Simulation summary

When Ta2CS [Amm2] (+1.6% biaxial strain in the (001) plane) is calculated with PBEsol (remark: doubtful: the average over energy may be far from the value at the Fermi level itself, and can even change the other way), the density of states within about 0.4 eV of the Fermi level is 0.324 states/eV per atom.
When ordered W₀.₅Mo₀.₅N [P6₃/mmc, hexagonal] (under biaxial strain of +0.8% in the (0001) plane) is calculated with PBEsol, the density of states within about 0.2 eV of the Fermi level is 0.352 states/eV per atom, the energy relative to the unstrained cell is 3.012 meV/atom and the mean in-plane stress, positive in tension is 5.935 GPa.
When VMo4Si3 [I4/mcm] is calculated with PBE, the lattice constant a is 9.650 Å and the lattice constant c is 4.834 Å.
When RbAgCl2 [P4/mmm] is calculated with vdW-DF (remark: doubtful), the hole mass (harmonic mean over directions) is 1.152 m_e.